{"compound": "amorphous Ga-Zn-O with Ga:Zn = 5:1", "system": "O atom (bonded to 3 Ga; 3.53 Å from the defect) at interstitial H (charge +1; as a hydroxyl; nearest metals Ga at 2.3 Å, Ga at 2.4 Å, Ga at 2.5 Å, Ga at 2.5 Å and Ga at 3.1 Å)", "method": "DFT (r2SCAN)", "remark": "such values missed their lab check; a learned potential made the glass", "oxygen-17 quadrupolar coupling C_Q [MHz]": -4.95, "EFG asymmetry parameter η": 0.85}
{"compound": "In-Ga-Zn oxide (amorphous, 1:3:2 metal atomic ratio)", "system": "O atom (bonded to 2 In and 2 Zn at 1.92 to 2.14 Å), melt-quench model no. 7, without defects", "method": "HSE06 on r2SCAN geometries", "remark": "such values missed their lab check; a learned potential made the glass", "oxygen-17 quadrupolar coupling C_Q [MHz]": 2.93}
{"compound": "low-density a-InGaZnO4 (ρ = 5.53 g/cm³)", "system": "O atom (bonded to 1 In, 1 Ga and 2 Zn; 2.88 Å from the defect) at interstitial H (charge -1; as a hydroxyl; nearest metals Zn at 2.3 Å, In at 2.6 Å, Zn at 2.9 Å, In at 2.9 Å and Ga at 2.9 Å)", "method": "DFT (r2SCAN)", "remark": "such values missed their lab check; a learned potential made the glass; metals trap two of the electrons, and in HSE06 such forms are almost never as stable as charge +1; the sign means little, as η is near 1", "oxygen-17 quadrupolar coupling C_Q [MHz]": 4.06, "EFG asymmetry parameter η": 0.96}
{"compound": "In-Ga-Zn oxide (amorphous, 5:1:3 metal atomic ratio)", "system": "O atom (bonded to 1 In, 1 Ga and 2 Zn; to 1 Ga and 2 Zn without the defect; 2.50 Å from the defect) at interstitial H (charge -1; as H on metal; nearest metals Zn at 1.7 Å, Zn at 1.8 Å, Zn at 1.9 Å, In at 3.3 Å and In at 3.3 Å)", "method": "LAK on r2SCAN geometries", "remark": "such values missed their lab check; a learned potential made the glass; usually not the lowest form at this charge", "oxygen-17 quadrupolar coupling C_Q [MHz]": 2.89}
{"compound": "non-crystalline Ga2O3", "system": "O atom (bonded to 3 Ga; 3.77 Å from the defect) (the lower in coupling of 2 such) at interstitial H (charge +1; as a hydroxyl; nearest metals Ga at 2.5 Å, Ga at 2.7 Å, Ga at 2.8 Å, Ga at 2.8 Å and Ga at 2.8 Å)", "method": "DFT (r2SCAN)", "remark": "such values missed their lab check; a learned potential made the glass", "oxygen-17 quadrupolar coupling C_Q [MHz]": 5.66, "EFG asymmetry parameter η": 0.71}
{"compound": "amorphous In-Zn oxide (In:Zn = 1:3)", "system": "O atom (bonded to 1 In and 3 Zn at 1.95 to 2.25 Å), defect-free, quenched sample 2", "method": "DFT (r2SCAN)", "remark": "such values missed their lab check; a learned potential made the glass", "oxygen-17 quadrupolar coupling C_Q [MHz]": -1.27, "EFG asymmetry parameter η": 0.83}
{"compound": "amorphous In-Zn-O with In:Zn = 1:2", "system": "O atom (bonded to 2 In and 2 Zn; 3.39 Å from the defect) at interstitial H (charge -1; as H on metal; nearest metals In at 1.9 Å, In at 1.9 Å, In at 3.1 Å, Zn at 3.1 Å and Zn at 3.2 Å)", "method": "HSE06 on r2SCAN geometries", "remark": "such values missed their lab check; a learned potential made the glass; usually not the lowest form at this charge", "oxygen-17 quadrupolar coupling C_Q [MHz]": 1.95}
{"compound": "In-Ga-Zn oxide (amorphous, 1:3:6 metal atomic ratio)", "system": "O atom (bonded to 2 Ga and 1 Zn; to 2 Ga and 2 Zn without the defect; 2.87 Å from the defect) at an O vacancy holding one H (charge -1; as H on metal; the missing O was bonded to 1 In, 1 Ga and 1 Zn; nearest metals Ga at 2.1 Å, Zn at 2.3 Å, Zn at 3.1 Å, In at 3.4 Å and Zn at 3.5 Å)", "method": "DFT (r2SCAN)", "remark": "such values missed their lab check; a learned potential made the glass; it may ionize in a larger cell; metals trap two of the electrons, and in HSE06 such forms are almost never as stable as charge +1", "oxygen-17 quadrupolar coupling C_Q [MHz]": 4.18, "EFG asymmetry parameter η": 0.44}
{"compound": "amorphous In-Ga-Zn oxide (In:Ga:Zn = 4:2:3)", "system": "O atom (bonded to 4 In; 2.44 Å from the defect) at an O vacancy holding two H (charge +2; as one H on metal and a hydroxyl; the missing O was bonded to 3 In; nearest metals In at 2.1 Å, In at 2.5 Å, Zn at 2.8 Å, In at 2.9 Å and Zn at 3.4 Å)", "method": "DFT (r2SCAN)", "remark": "such values missed their lab check; a learned potential made the glass", "oxygen-17 quadrupolar coupling C_Q [MHz]": 2.81, "EFG asymmetry parameter η": 0.83}
{"compound": "In-Ga-Zn oxide (amorphous, 2:1:3 metal atomic ratio)", "system": "O atom (bonded to 1 In and 3 Zn; 3.94 Å from the defect) at interstitial H (charge +1; as a hydroxyl; nearest metals Zn at 2.3 Å, In at 2.3 Å, Zn at 2.4 Å, Ga at 2.7 Å and Zn at 3.0 Å)", "method": "LAK on r2SCAN geometries", "remark": "such values missed their lab check; a learned potential made the glass", "oxygen-17 quadrupolar coupling C_Q [MHz]": -2.96}
{"compound": "amorphous Ga-Zn oxide (Ga:Zn = 1:2)", "system": "O atom (bonded to 1 Ga and 2 Zn; 2.59 Å from the defect) at an O vacancy (charge +2; the missing O was bonded to 1 Ga and 2 Zn; nearest metals Zn at 2.1 Å, Ga at 2.5 Å, Zn at 2.5 Å, Ga at 2.6 Å and Ga at 3.7 Å)", "method": "HSE06 on r2SCAN geometries", "remark": "such values missed their lab check; a learned potential made the glass", "oxygen-17 quadrupolar coupling C_Q [MHz]": 4.43}
{"compound": "In-Ga-Zn oxide (amorphous, 2:3:1 metal atomic ratio)", "system": "O atom (bonded to 1 In and 2 Ga at 1.88 to 2.05 Å), melt-quench model no. 2, without defects", "method": "DFT (r2SCAN)", "remark": "such values missed their lab check; a learned potential made the glass", "oxygen-17 quadrupolar coupling C_Q [MHz]": 6.57, "EFG asymmetry parameter η": 0.18}